DFT results

1. tetragonal (P42/nmc) Hf0.75Zr0.25O2 with La on 6.25% of the cation sites and compensating vacancies on 1.56% of the O sites, stress-free, one quasi-random Hf23Zr7La2O63 cell: PBEsol (remark: the same calculation in r2SCAN+rVV10 missed its lab check; the tetragonal cell is distorted, and is tetragonal only on average) ΔE relative to the polar Pca2_1 phase 25.7 meV per formula unit
2. rutile tin dioxide (P42/mnm), point defect C_O, q = -1, S = 1/2, n_def = 1 × 10²⁰ cm⁻³, no scattering by free electrons or holes: HSE06 (partly with r2SCAN force constants) + T-matrix and Boltzmann transport (remark: the same calculation in r2SCAN missed its lab check on dopants that give free carriers; the defect's scattering is probably a little low; leaves out scattering by the defect's spin or reorientation) lattice thermal conductivity perpendicular to the c axis at 300 K 37.4 W m-1 K-1, κ_ph(300 K) along c 55.1 W m-1 K-1
3. Hf at the coincidence interface of Ru(0001) with O-terminated α-quartz SiO2(0001), most stable interstitial site, one solute atom per 0.82 nm², matched at 13:4 surface cells, rotated by 13.9°, SiO2 strained by -0.9% and -0.9%: r2SCAN (remark: not checked against measurements; an idealized interface, with no sites tried inside the SiO2) solute segregation energy, referenced to a substitutional site in bulk Ru (negative values favour segregation) -3.92 eV
4. the gas-phase ion-pair formation e⁻ + SbH(NEtMe)2 → Sb(NEtMe)2⁺ + H⁻ + e⁻: r2SCAN-D4//ωB97X-D3(BJ) (remark: not checked against measurements) thermochemical onset at 0 K 7.74 eV
5. amorphous In-Ga-Zn-O (In:Ga:Zn = 4:1:1), O atom (bonded to 4 In; 3.69 Å from the defect) at an O vacancy (charge +2; the missing O was bonded to 2 In and 1 Ga; nearest metals In at 2.0 Å, Ga at 2.1 Å, In at 2.7 Å, Zn at 3.1 Å and Ga at 3.1 Å): HSE06 on r2SCAN geometries (remark: such values missed their lab check; a learned potential made the glass) C_Q(¹⁷O) 3.21 MHz
6. Ga-Zn-O in the amorphous phase (Ga:Zn at. ratio 1:2), 12 O atoms (those within 4 Å of the defect) at an O vacancy holding one H (charge +1; as H on metal; the missing O was bonded to 1 Ga and 2 Zn; nearest metals Ga at 1.7 Å, Zn at 2.0 Å, Zn at 2.1 Å, Ga at 3.0 Å and Zn at 3.4 Å): r2SCAN (remark: not checked against measurements; a learned potential made the glass; without the cell's charged background, about 0.2 eV higher per unit of positive charge) mean O 1s ΔBE (initial state, same atoms, defective minus defect-free) 0.25 eV
7. hexagonal La2O3 (P-3m1), Ge on La's site next to N on O's site, charge +2, on the O site with 4 La at 2.37 to 2.45 Å: r2SCAN Bader partial charge q on one oxygen atom lying 2.2 Å from the defect center -0.95 e, Bader partial charge q on one oxygen atom lying 2.3 Å from the defect center -1.38 e, O Bader charge averaged over 2 atoms located 2.7 Å from the center of the defect -1.35 e, Bader partial charge q on one lanthanum atom lying 2.9 Å from the defect center 2.08 e, Bader partial charge q on one oxygen atom lying 3.1 Å from the defect center -1.39 e, Bader partial charge q on one lanthanum atom lying 3.2 Å from the defect center 2.09 e
8. atomic Cl adsorbed on Ni-terminated δ-Ni2Si(100) (axes b < a < c) precovered with 22.9 Ni per nm², surface cell area 1.05 nm²: optB88-vdW//rev-vdW-DF2 (remark: the same calculation in rev-vdW-DF2 missed its lab check on clean surfaces) surface binding energy of the adsorbate, E_b (negative if bound) -3.79 eV, adsorption energy difference from the bare surface (positive if weaker) -0.28 eV
9. SiBr4(ads) on bare monoclinic-phase ZrO2(-111), coverage 0.75 per nm², reacted: split into SiBr3 (on O and Zr) and Br (on Zr), 1 Br-Si bond opened: rev-vdW-DF2//r2SCAN+rVV10 (remark: not checked against measurements; other products may be lower) energy of reactive adsorption from the gas phase, negative for exothermic adsorption -2.68 eV
10. C on O's site with added H near the interface of amorphous Al2O3 on amorphous InGaZnO4, 1.2 Å into the amorphous InGaZnO4 from interface 1: HSE06 (remark: one site in one model; this method missed its lab check) isotropic C-13 hyperfine coupling of the atom with the most spin at charge state +4 44.8 MHz
11. reactant complex for gas-phase oxidative addition of HBr to Mo(CO)5 to give MoHBr(CO)5, multiplicity = 1: PBE0-D3(BJ)//ωB97X-D3(BJ) (remark: not checked against measurements) ΔH(298 K) relative to separated reactants -61.6 kJ/mol
12. Co (cobalt) (Fm-3m), (501) slab, vicinal to (100), no surface reconstruction: RPBE on rescaled PBEsol geometries (remark: not checked against measurements) surface energy 2.33 J/m² [lab value: Co (Fm-3m): mean surface energy = 1.95 J/m² (solid-vapour, near melting point)]
13. amorphous As2Se3, reaction As-Se + HCl → As-Cl + H-Se of one molecule with one As-Se bond, at one 2.43 Å bond picked for a low transition state and for a low product, with the attacked As bonded to 3 Se, and the leaving Se to 2 As at an angle of 88° to the bond, with the molecule beside it, before it reacts: r2SCAN+rVV10 (remark: a learned potential made the glass) leaving-group distance d(As–Se_lg) at the attacked As 2.42 Å, distance between the attacked As and the Cl of the molecule 3.32 Å, d(Cl_molecule–H_transferred) 1.32 Å, Se(leaving)–H(transferred) distance 3.47 Å
14. dissociation of adsorbed CoH(PF3)2 into adsorbed Co(PF3)2 and H on the Co/Si-terminated CoSi2(110) surface: RPBE//rev-vdW-DF2 (remark: this method puts whole depositions too far uphill) surface reaction energy ΔE, each adsorbate in its own cell 0.10 eV
15. Q³ α-cristobalite SiO2(101) surface (4.9 SiOH nm⁻²), band of the O-H stretch of weakly hydrogen-bonded OH bonded to Si (the higher in wavenumber of 2 such; 3 modes per cell) at the reacting site before the step O-H* + SiMe3Cl → O-SiMe2Cl* + CH4, cell area 1.6 nm²: r2SCAN+rVV10 (remark: such values missed their lab check in r2SCAN+rVV10; rough for a hydrogen-bonded group) band position with Morse anharmonic correction 3582 cm^-1
16. sixfold-coordinated site on the α-AlF3 (01-12) surface, reaction Al* + 3 F* + 3 SiI4(g) → Al vacancy + AlI3(g) + 3 SiFI3(g) at a top Al atom (originally bonded to 6 F), 1.92 nm² surface cell: rev-vdW-DF2//r2SCAN+rVV10 (remark: r2SCAN+rVV10 missed its lab check on which materials etch) overall ΔE per removed atom 4.32 eV
17. hydroxylated monoclinic HfO2(-111), with 2.3 terminal OH and 2.3 bridging OH per nm², band of the C-H stretch of CH2 bonded to Al and C (the lower in wavenumber of 2 such; one mode per cell) at the reacting site after the step O-H* + AlEt3 → O-AlEt2* + C2H6, 1.3 nm² cell: PBEsol (remark: such values missed their lab check in r2SCAN+rVV10; the product may have lower forms) harmonic frequency 2854 cm^-1
18. ruthenium(0001) carrying a quarter monolayer of oxygen in hcp hollows, (2×2), band of the antisymmetric C-H stretch of CH3 bonded to N (mixed with the C-H stretch of CH3 bonded to N; the 3rd highest in wavenumber of 3 such; 2 modes per cell) at the reacting site after the step Hf(NMe2)4 → Hf(NMe2)3* + NMe2*, cell area 1.0 nm²: PBEsol (remark: such values missed their lab check in r2SCAN+rVV10; the product may have lower forms) intensity-weighted average harmonic wavenumber 2882 cm^-1
19. α-alumina (R-3c), H_i–Si_Al, total magnetic moment 0 μB for q = +2 and 1 μB for q = +1: DD-r2SCAN (remark: it has rearranged away from the named sites; one charge is never the lowest (negative U); the pair isn't bound at some charges; other motions may carry the capture; one vibration describes it poorly; from an extrapolated curve; such barriers missed their lab check, and real ones can be far lower) Marcus barrier for valence-band hole capture by the +1 charge state 0.27 eV
20. NH2 on Ir(211) with 1.6 preadsorbed MeCp ligands per nm², surface cell area 1.82 nm²: rev-vdW-DF2 net Bader charge of the adsorbate -0.26 e, adsorption-induced work function shift Δφ -0.21 eV, top harmonic vibrational frequency of the adsorbed species 3447 cm^-1
21. Mn diffusion along the coincidence interface of Ru(0001) with β-Si3N4(0001), matched at 25:3 surface cells, rotated by 30°, Si3N4 strained by 2.6% and 2.6%: r2SCAN (remark: this method missed its lab check; an idealized interface) vacancy-mediated migration barrier of substitutional Mn on Ru sites along [2-1-10], as an Mn–vacancy pair 2.39 eV, vacancy-mediated migration barrier of substitutional Mn on Ru sites along [01-10], as an Mn–vacancy pair 2.39 eV, diffusion barrier of the Mn interstitial or interstitialcy along [2-1-10] 2.63 eV, diffusion barrier of the Mn interstitial or interstitialcy along [01-10] 2.63 eV
22. h-BN (P63/mmc), O on N's site next to Si on B's site, at the measured lattice, charge -1, spin 1/2, about C1 symmetry, nucleus: Si with 2 N at 1.76 to 1.78 Å, part of the defect and with the most spin: DD-PBE0 on HSE06 geometries (remark: this charge is never the stable one; the isotropic part lacks core polarization) isotropic part of the ²⁹Si hyperfine tensor -217 MHz, anisotropic HF interaction constant b for ²⁹Si (defined by A∥ = a + 2b) -68.5 MHz
23. a 3-atom Nb cluster on bare ZrN(100), lowest flat-lying form: r2SCAN+rVV10 min. d(Nb–Nb), intracluster 2.55 Å, d_min to surface N 2.08 Å, Q_Bader of the cluster -0.05 e, net spin magnetization of the cluster by Hirshfeld partitioning 2.2 Bohr magnetons, cluster adhesion energy referenced to the unrelaxed gas-phase cluster in its supported shape (positive means bound) 9.86 eV
24. bare Cu(110), band of the symmetric Cu-O stretch of O bonded to two Cu and Mo (one mode per cell) at the reacting site after the step MoO2Cl2 → MoO2Cl* + Cl*, 1.1 nm² cell: r2SCAN+rVV10 (remark: such values missed their lab check in r2SCAN+rVV10; the product may have lower forms) harmonic frequency 320 cm^-1